{"compound": "cubic zinc monosulfide", "system": "rhodium atom occupying a zinc lattice site", "method": "DD-RSH-CAM", "remark": "a charge may not be stable", "highest stable charge q [e]": 2}